We ran r²SCAN+rVV10 on wurtzite-structure ZnO containing 8.33 at.% sodium and 8.33 at.% indium relative to total cations (stress-free, one quasi-random Zn40Na4In4O48 cell, uniform polarization reversal through the layered hexagonal structure) (remark: not checked against measurements) and found that its switching barrier is 59.4 meV per formula unit, its energy of the reversed state relative to the start, with the dopants left in place is 6.4 meV per formula unit and its spontaneous polarization (half the charge switched along c) is 77.5 μC/cm².
When the reaction Si3H8* → SiH3SiHSiH3* + H* on Si-terminated MnP-type RhSi(011) (axes b < a < c) precovered with 4.4 PF3 per nm² (1.58 nm² cell) is calculated with RPBE//rev-vdW-DF2 (remark: not checked against measurements; it may split as it lands; an adsorbed state may be short-lived), the reaction energy (each species adsorbed separately) is 1.47 eV.
We ran G₀W₀@r²SCAN + r²SCAN relaxation energies on the point defect Pd_i in HfZrO4 (Cmmm) (remark: a lower state may be missing; less sure for a partly filled d or f shell; a charge may not be stable; the host's gap may be too narrow; not converged with the cell's size; not checked against measurements) and found that its transition level above valence band (+2/+1) is 2.60 eV and its transition level above valence band (+1/0) is 2.98 eV.
When the reaction Te (adatom) + P (top layer) → Te (top layer) + P (adatom) (an adatom's exchange into the top layer) on clean (110) surface of InP (1.47 nm² cell) is calculated with HSE06-D3(BJ)//r²SCAN+rVV10 (remark: not checked against measurements), the reaction energy is 0.33 eV.
When the reaction Si-Si + HCl → Si-Cl + H-Si of one molecule with one Si-Si bond in a-SiO_x with x = 1.5 (simulation cell: Si44O66) (mean over 3 typical bonds) is calculated with PBE0-D3(BJ) on r²SCAN+rVV10 geometries (remark: barely checked against measurements; the glass is a bond-switching model; probably about 0.2 eV too low, to judge by coupled cluster on molecules; many such bonds gave no path), the transition-state energy (relative to the free gas and the empty glass) is 1.81 eV and the activation barrier (from the molecule's lowest state beside the bond) is 1.67 eV.
When a surface Zn atom (bonded to 3 O, and to Cl of the adsorbate; 1.4 Å below the adsorbate-free surface's top heavy atom; one of 2 alike) beside reacted HCl (split into Cl (on Zn) and H (on O)) on hydroxyl-covered wurtzite-type ZnO(0001) bearing 5.6 bridge-bonded OH groups per square nanometer (coverage 0.92 per nm²) is calculated with HSE06 ΔSCF on r²SCAN+rVV10 geometries (remark: its lab check passed, but had no case like this; the slab has an unscreened polarization field; the slab's own field lowers the top's lines by roughly 0.2 eV against the substrate's; its calibration, in a metal, may not carry over; other products may be lower), the core-level Zn 2p3/2 binding energy (from the vacuum level of the adsorbate-free surface, calibrated to one measured line) is 1024.64 eV.
When θ-CuAl2 with S substituted on Cu sites at the (112)[1-10] symmetric tilt grain boundary (one solute atom per 0.83 nm²) is calculated with DFT (r2SCAN) (remark: not checked against measurements; may depend strongly on the coverage; the fracture surfaces are metastable), the free-surface segregation energy from its most stable form, off the lattice sites beside an empty Cu site, in bulk CuAl2 (negative if bound) (solute at its most stable site on either fracture surface) is -3.69 eV.
We ran r²SCAN+rVV10 with HSE06 band edges on the point defect Zn_i in stibnite (Sb2S3) (with the pure elements as reservoirs) (remark: a lower state may be missing; not checked against measurements) and found that its formation energy with Fermi level in mid gap is -0.55 eV and its most stable charge with Fermi level in mid gap is 2 e.
We ran r²SCAN+rVV10 on calcium and titanium co-doped AlN, hexagonal BN-like polymorph with planarity enforced, 16.7% and 16.7% of cation sites respectively (clamped to the wurtzite phase's (0001) plane at +2% biaxial strain, one quasi-random Al32Ca8Ti8N48 cell) (remark: not checked against measurements) and found that its lattice constant a is 3.315 Å and its lattice constant c is 4.453 Å.
When gaseous CoCp(PF3) (name: (cyclopentadienyl)(trifluorophosphine)cobalt) is calculated with r²SCAN-D4//ωB97X-D3(BJ) (remark: not checked against measurements), the vertical ionization energy is 7.59 eV, the vertical electron affinity is 0.66 eV, the adiabatic electron affinity is 1.25 eV and the anion vertical detachment energy is 2.02 eV.
We ran RPBE on rescaled r²SCAN geometries on F bound to the Ni vacancy in NiSi2 (Fm-3m) (F next to 2 Si, one Si atom moved from its own site to a site of Ni, including the vacancy's formation, F taken from F2 gas, removed Ni referred to the pure element) (remark: not checked against measurements) and found that its solution energy (without zero-point energy) is 1.36 eV and its solution energy (with zero-point energy from r2SCAN) is 1.38 eV.
When an O atom (bonded to 1 In, 1 Ga and 1 Zn; 1.65 Å from the defect) at interstitial H (charge -1; as a hydroxyl; nearest metals Zn at 2.4 Å, In at 2.6 Å, Ga at 2.6 Å, Ga at 2.6 Å and Zn at 2.7 Å) in amorphous multicomponent oxide with In, Ga and Zn cations in a mole ratio of 1:3:6 is calculated with DFT (r2SCAN) (remark: not checked against measurements; a learned potential made the glass; metals trap two of the electrons, and in HSE06 such forms are almost never as stable as charge +1; without the cell's charged background, about 0.2 eV higher per unit of positive charge; with the core hole its sign may differ), the initial-state O 1s binding-energy shift (relative to its element's mean in the defect-free film) is 0.09 eV and the initial-state O 1s binding-energy shift (relative to the same atom without the defect) is 0.17 eV.
We ran HISS on substitutional As on the Ga site near the interface of Al2O3 on cation-terminated In0.5Ga0.5As(001) (0.6 Å into the In0.5Ga0.5As from interface 1, the upper cation-terminated (001) face of In0.5Ga0.5As against Al2O3, at a site bonded to 2 As + 2 O) (remark: one site in one model; shallow levels aren't counted) and found that its stable charge with the Fermi level at the VBM of In0.5Ga0.5As is 2 e and its stable charge with the Fermi level at the CBM of In0.5Ga0.5As is 0.00 e.
We ran DFT (r2SCAN) on an O atom (bonded to 1 In and 2 Zn; 3.88 Å from the defect) at an O vacancy (charge 0; the missing O was bonded to 2 In and 1 Zn; nearest metals In at 2.0 Å, Zn at 2.3 Å, In at 2.6 Å, Zn at 2.6 Å and In at 3.0 Å) in amorphous multicomponent oxide with In, Ga and Zn cations in a mole ratio of 2:1:3 (remark: not checked against measurements; a learned potential made the glass; it may ionize in a larger cell; with the core hole its sign may differ) and found that its initial-state O 1s binding-energy shift (relative to its element's mean in the defect-free film) is -0.49 eV and its initial-state O 1s binding-energy shift (relative to the same atom without the defect) is -0.05 eV.
When the reaction Al(N(CH3)2)I2* → AlI2* + N(CH3)2* on Al/Cu-terminated η2-CuAl(001) (axes b < c < a) is calculated with r²SCAN+rVV10//rev-vdW-DF2 (remark: this method puts whole depositions too far uphill), the reaction energy (each species adsorbed separately) is 0.64 eV.
We ran DFT (r2SCAN) on the V_As-Te_As complex in zinc blende GaAs (F-43m) (net spin 1 μB at charge +1 and 0 μB at charge 0) (remark: one charge is never the lowest (negative U); this method missed its lab check) and found that its transition level above valence band (+1/0) is 0.19 eV and its transition level below conduction band (+1/0) is 0.77 eV.